First-principles data

## amorphous Ga-Zn mixed oxide with a molar Ga-to-Zn ratio of 1:1, Ga atom (bonded to 4 O; 2.37 Å from the defect) at interstitial H (charge +1; as a hydroxyl; nearest metals Ga at 2.4 Å, Zn at 2.6 Å, Ga at 3.2 Å, Zn at 3.4 Å and Zn at 3.6 Å)
r2SCAN results
remark: not checked against measurements; a learned potential made the glass; includes a lasting rearrangement of the glass; without the cell's charged background, about 0.2 eV higher per unit of positive charge; with the core hole its sign may differ
initial-state Ga 1s core-level shift (CLS) from the mean Ga binding energy in the defect-free film: -0.08 eV
initial-state Ga 1s core-level shift (CLS) from the same atom's binding energy in the pristine structure: 0.11 eV

## near-interface V_P at the HfO2/InP(001) interface, In-terminated, 8.0 Å from interface 1 toward the InP bulk, top cation-terminated (001) InP/HfO2 boundary, bonds to 4 In
HSE06 results
remark: one site in one model
integrated spin density in charge state 0: 1 μB
d_min(In–In) across the vacancy, q = 0: 3.20 angstrom
maximum on-site spin moment from Hirshfeld partitioning, on In, charge state 0: 0.27 μB

## the gas-phase oxidative addition Ir(MeCp) + GeH4 → IrH(GeH3)(MeCp)
PBE0-D3(BJ)//ωB97X-D3(BJ) results
remark: the same calculation in ωB97M-V missed its lab check on transition metals' reaction enthalpies; strong spin-orbit coupling is left out
enthalpy change from reactants to products at 298 K: -309.2 kJ/mol

## beta-gallia, Si(Ga)-Zn(Ga) associate, charge +1, spin 1/2, on the Ga site with 4 O at a mean 1.84 Å and the Ga site with 4 O at a mean 1.84 Å, about C1 symmetry, nucleus: O with 3 Ga at 1.87 to 2.01 Å, 2.4 Å from the atom with the most spin
r2SCAN on HSE06 geometries results
remark: in a test radical the isotropic part was over 25% off the all-electron value
isotropic hyperfine parameter a for ¹⁷O: -56.8 MHz
anisotropic part b of the ¹⁷O hyperfine interaction (A∥ = a_iso + 2b): -40.3 MHz

## the reaction MoHCp2Cl* → MoCp2Cl* + H* on Mo(110)
harmonic transition-state theory on r2SCAN+rVV10//rev-vdW-DF2 results
remark: the same calculation in rev-vdW-DF2 missed its lab check on barriers; an adsorbate's ring lies on the surface, and has nearly left its metal
log₁₀ of the forward rate constant k_f (s⁻¹) at 200 °C: 11.1
log₁₀ of the forward rate constant k_f (s⁻¹) at 300 °C: 11.5
log₁₀ of the forward rate constant k_f (s⁻¹) at 400 °C: 11.8
log10 of the reverse reaction rate per site in s⁻¹ at unit coverages and 300 °C: 11.2

## perovskite-phase BaTiO3 with Sr occupying 1 of the Ba sites and Hf occupying 1 of the Ti sites in 8 formula units, single SQS, zero stress, space group R3m
r2SCAN+rVV10 results
remark: not checked against measurements
effective number of nearest neighbors around Sr: 11.5
largest strontium shift from the ideal position: 0.17 angstrom
mean Ti–X distance (X = bonded atom): 1.946 angstrom
shortest Ti–ligand distance: 1.863 angstrom
effective number of nearest neighbors around Ti: 5.1
largest titanium shift from the ideal position: 0.19 angstrom

## amorphous In-Ga-Zn-O (In:Ga:Zn = 1:2:1), In atom (bonded to 5 O; 3.93 Å from the defect) at interstitial H (charge +1; as a hydroxyl; nearest metals Ga at 2.5 Å, Ga at 2.5 Å, Zn at 2.9 Å, In at 3.0 Å and In at 3.9 Å)
HSE06 on r2SCAN geometries results
remark: such values missed their lab check, which had only other elements; a learned potential made the glass; the sign means little, as η is near 1
¹¹⁵In quadrupolar coupling constant C_Q: -156 MHz

## cleavage of the Si–N bond by HF in water for the SiF3-N(CH3)SiH3 cluster model of SiCN, explicit solvation by 3 further H2O, 1 mol dm⁻³ etchant, by an associative mechanism
PBE0-D3(BJ)/SMD//B3LYP-D4 results
remark: this method missed its lab check; ωB97M-V's Si-N barriers are far below those from measured etch rates
Gibbs free energy barrier at 25 °C (largest rise from the reactants or any preceding minimum): 41.1 kJ/mol
log10 of the Eyring rate constant per bond (s⁻¹) at 25 °C and 1 M etchant: 5.6

## tetragonal gallium aluminum antimonide (GaAlSb2) (P-4m2), Ni(Ga), chemically ordered alloy
HSE06 results
remark: spin-orbit coupling matters here, and is left out; may be too deep; less sure for a partly filled d or f shell; this method missed its lab check
acceptor ionization energy (-/0): 0.20 eV
E_CBM - E(-/0): 0.90 eV

## α-cristobalite SiO2(101) surface with 4.9 single silanol groups per nm², band of the umbrella of CH3 bonded to Si (2 modes per cell) at the reacting site after the step O-H* + SiMe3(OEt) → O-SiMe2(OEt)* + CH4, cell area 1.6 nm²
r2SCAN+rVV10 results
remark: such values missed their lab check in r2SCAN+rVV10; the product may have lower forms
minimum harmonic wavenumber among the band's modes: 1275 cm-1
highest harmonic normal-mode frequency within the band: 1282 cm-1

## the reaction Ni(tmeda)Cl2* + Al(CH3)3* → Ni(tmeda)Cl* + Al(CH3)3Cl* on Al-terminated NiAl(100), tmeda: tetramethylethylenediamine
harmonic transition-state theory on RPBE//rev-vdW-DF2 results
remark: a bond is so stretched that an adsorbate may be little more than its pieces; the barrier may be far too high, as the path may not begin at the reactant's lowest pose; only an estimate, as no saddle converged
log10 of the reverse reaction rate per site in s⁻¹ at unit coverages and 300 °C: 8.5

## H/Ru(0001) (1 ML, fcc hollow), C atom (in a molecule with no bond to the surface; bonded to 2 H and 2 C; one of 2 alike) of intact adsorbed Ru(EtCp)2, θ = 0.99 nm⁻²
r2SCAN ΔSCF on r2SCAN+rVV10 geometries results
remark: its lab check passed, but had no case like this
C 1s core-level binding energy (CLBE, Fermi-level reference, aligned to one measured peak): 284.42 eV

## Sc-doped polar orthorhombic HfO2 (Pca2₁) with Sc on 6.25% of cation sites and charge-compensating vacancies on 1.56% of O sites, (001) thin film, in-plane biaxial strain 0%, one Hf30Sc2O63 quasirandom supercell, homogeneous ferroelectric switching along the polar/spacer layer-exchange path
HSE06 on r2SCAN+rVV10 geometries results
theoretical electronic band gap (at the transition state): 5.65 eV

## Cl-terminated Si(100)-(2×1) (one Cl per dimer atom), etch step Cl2(g) → Cl (on the site's neighbour Si and the site's own Sn) + Cl (on the site's own Sn), with the surface's Si-Sn (the named bond) parted (the first reaction of Cl2 near the Sn-Si back bond of (*Si)2SnCl2; once the site has reacted with 1 Cl2; Sn in place of the reacting Si atom), 1.18 nm² surface cell
r2SCAN+rVV10 results
remark: includes the strain of a crowded layer
μ_⊥(TS) − μ_⊥(initial surface) per cell, positive toward the vacuum: 0.03 e Å
Hirshfeld charge on the reacting Si atom at the transition state: 0.00 e
Hirshfeld charge on the reacting Sn atom at the transition state: 0.28 e
change Δp in the outward component of the cell's electric dipole moment from the starting surface to the final state with products adsorbed: -0.23 e Å

## gas-phase oxidative addition Rh(C2H4)2(acac) + HBr → RhH(C2H4)2(acac)Br, acac: acetylacetonate
ωB97X-D3(BJ) results
distance in the product between the formerly bonded Br and H atoms: 2.73 angstrom
BO_Mayer(Br–H) of the broken bond in the product: 0.00
length of the newly formed Rh–Br bond in the product: 2.44 angstrom
Mayer bond order of the new Rh-Br bond in the product: 0.91
length of the newly formed Rh–H bond in the product: 1.50 angstrom
Mayer bond order of the new Rh-H bond in the product: 0.86

## amorphous In-Ga-Zn-O (In:Ga:Zn = 2:3:1), O atom (bonded to 2 Ga and 1 Zn; 3.14 Å from the defect) at an O vacancy (charge +2; the missing O was bonded to 2 In and 2 Ga; nearest metals Ga at 2.4 Å, In at 2.5 Å, Ga at 2.6 Å, In at 2.9 Å and In at 3.6 Å)
r2SCAN results
remark: such values missed their lab check; a learned potential made the glass
¹⁷O QCC (C_Q): 7.08 MHz
EFG asymmetry parameter η: 0.37